DFT results

crystal	symmetry	theory	result
Cs1 Mn1 Na1 S3	Cmcm	r2SCAN+rVV10	avg. Bader charge (Cs) 0.80 e; avg. Bader charge (Na) 0.85 e; avg. Bader charge (Mn) 1.30 e; avg. Bader charge (S) -0.98 e
Fe2Ti3V(PO4)6	P1	r2SCAN+U	avg. Bader charge (Fe) 1.57 e; avg. Bader charge (Ti) 2.38 e; avg. Bader charge (V) 2.08 e; avg. Bader charge (P) 3.91 e; avg. Bader charge (O) -1.49 e
Ge4 Mg3 Ni4	Immm	DFT-r2SCAN	avg. Bader charge (Mg) 1.63 e; avg. Bader charge (Ni) -0.41 e; avg. Bader charge (Ge) -0.81 e
Na1 P2 Pr1 S6	P21/c	DFT-r2SCAN	avg. Bader charge (Na) 0.89 e; avg. Bader charge (Pr) 2.01 e; avg. Bader charge (P) 1.39 e; avg. Bader charge (S) -0.95 e
neptunium monocarbide	R-3m	DFT-r2SCAN	avg. Bader charge (Np) 1.73 e; avg. Bader charge (C) -1.73 e
ordered Mg0.25Zn0.75Ag	P4/mmm	DFT-r2SCAN	avg. Bader charge (Mg) 1.59 e; avg. Bader charge (Ag) -0.56 e; avg. Bader charge (Zn) 0.22 e
Sn3 Sr1 Zn4	P4/mmm	DFT-r2SCAN	avg. Bader charge (Sr) 1.43 e; avg. Bader charge (Zn) 0.00 e; avg. Bader charge (Sn) -0.48 e
Fe3 Ni2 Pd3	Pmmm	DFT-r2SCAN	avg. Bader charge (Fe) 0.56 e; avg. Bader charge (Ni) -0.03 e; avg. Bader charge (Pd) -0.54 e
Ac2 K1 Pa1 Se6	R3	r2SCAN+rVV10	avg. Bader charge (K) 0.80 e; avg. Bader charge (Ac) 2.05 e; avg. Bader charge (Pa) 2.20 e; avg. Bader charge (Se) -1.18 e
In3 Mg7	C2/m	DFT-r2SCAN	avg. Bader charge (Mg) 1.19 e; avg. Bader charge (In) -2.78 e
Ag6 Ca3 Mg2	Im-3m	DFT-r2SCAN	avg. Bader charge (Ca) 1.30 e; avg. Bader charge (Mg) 1.18 e; avg. Bader charge (Ag) -1.04 e
F7 Sn1 Tl1	P21/c	DFT-r2SCAN	avg. Bader charge (Tl) 2.08 e; avg. Bader charge (Sn) 2.88 e; avg. Bader charge (F) -0.71 e
Cs2Ca2P6O18·2H2O	P21/c	DFT-r2SCAN	avg. Bader charge (Cs) 0.92 e; avg. Bader charge (Ca) 1.69 e; avg. Bader charge (H) 0.63 e; avg. Bader charge (P) 3.86 e; avg. Bader charge (O) -1.55 e
Al1 Ni1 Si1	R-3m	DFT-r2SCAN	avg. Bader charge (Ni) -2.01 e; avg. Bader charge (Al) 1.98 e; avg. Bader charge (Si) 0.03 e
Ba6 C13 Ca6 Mg1 O39	R3	DFT-r2SCAN	avg. Bader charge (Ba) 1.68 e; avg. Bader charge (Ca) 1.67 e; avg. Bader charge (Mg) 1.79 e; avg. Bader charge (C) 2.35 e; avg. Bader charge (O) -1.35 e
Pt2 Sc2 Sn1	C2/c	DFT-r2SCAN	avg. Bader charge (Sc) 1.63 e; avg. Bader charge (Pt) -1.53 e; avg. Bader charge (Sn) -0.20 e
C6H11Cd2Cl5N2O3	P-1	r2SCAN+rVV10	avg. Bader charge (N) -1.35 e; avg. Bader charge (H) 0.27 e; avg. Bader charge (Cd) 1.23 e; avg. Bader charge (C) 0.71 e; avg. Bader charge (O) -1.24 e; avg. Bader charge (Cl) -0.66 e
Cu2 Ni1 S4	Imma	DFT-r2SCAN	avg. Bader charge (Cu) 0.68 e; avg. Bader charge (Ni) 0.77 e; avg. Bader charge (S) -0.53 e
Ag1 Ce1 Eu1 Te3	Cmcm	r2SCAN+rVV10	avg. Bader charge (Ag) -0.03 e; avg. Bader charge (Ce) 1.67 e; avg. Bader charge (Eu) 1.44 e; avg. Bader charge (Te) -1.03 e
As2 Ga1 K2 Na1	Ibam	r2SCAN+rVV10	avg. Bader charge (K) 0.75 e; avg. Bader charge (Na) 0.79 e; avg. Bader charge (Ga) 0.60 e; avg. Bader charge (As) -1.45 e
As2 Hf3 Ni4 Sb2	I-42m	DFT-r2SCAN	avg. Bader charge (Hf) 1.65 e; avg. Bader charge (Ni) -0.61 e; avg. Bader charge (Sb) -0.42 e; avg. Bader charge (As) -0.82 e
Ca2 O6 Sb1 Tl3	C2/m	DFT-r2SCAN	avg. Bader charge (Tl) 0.66 e; avg. Bader charge (Ca) 1.58 e; avg. Bader charge (Sb) 2.95 e; avg. Bader charge (O) -1.35 e
CsMnP	P4/nmm	r2SCAN+rVV10	avg. Bader charge (Cs) 0.67 e; avg. Bader charge (Mn) 0.87 e; avg. Bader charge (P) -1.53 e
Ag4 Cu1 Pd5	P4/mmm	DFT-r2SCAN	avg. Bader charge (Pd) -0.16 e; avg. Bader charge (Cu) 0.27 e; avg. Bader charge (Ag) 0.13 e
Cu2 Pd5 Te1	I4/mmm	DFT-r2SCAN	avg. Bader charge (Pd) -0.17 e; avg. Bader charge (Cu) 0.28 e; avg. Bader charge (Te) 0.29 e
Y(CH3ON)2(HCO2)3	C2	DFT-r2SCAN	avg. Bader charge (N) -1.33 e; avg. Bader charge (H) 0.26 e; avg. Bader charge (Y) 2.37 e; avg. Bader charge (C) 1.66 e; avg. Bader charge (O) -1.29 e
Al1 Ba2 Pd2	R-3m	r2SCAN+rVV10	avg. Bader charge (Ba) 0.78 e; avg. Bader charge (Pd) -1.47 e; avg. Bader charge (Al) 1.39 e
TmAu3	Pmmn	DFT-r2SCAN	avg. Bader charge (Tm) 1.80 e; avg. Bader charge (Au) -0.60 e
ordered CuGa1.5Al0.5	P-4m2	DFT-r2SCAN	avg. Bader charge (Cu) -1.04 e; avg. Bader charge (Ga) 0.15 e; avg. Bader charge (Al) 1.62 e
Bi2 Ca1 Rh1	P4/nmm	r2SCAN+rVV10	avg. Bader charge (Ca) 1.39 e; avg. Bader charge (Rh) -0.71 e; avg. Bader charge (Bi) -0.34 e
Co4 Cu1 Ga11	P2/m	DFT-r2SCAN	avg. Bader charge (Co) -0.59 e; avg. Bader charge (Cu) -0.12 e; avg. Bader charge (Ga) 0.23 e
C3 Ga3 Hf2 V4	C2/c	DFT-r2SCAN	avg. Bader charge (Hf) 1.66 e; avg. Bader charge (V) 1.19 e; avg. Bader charge (Ga) -0.79 e; avg. Bader charge (C) -1.90 e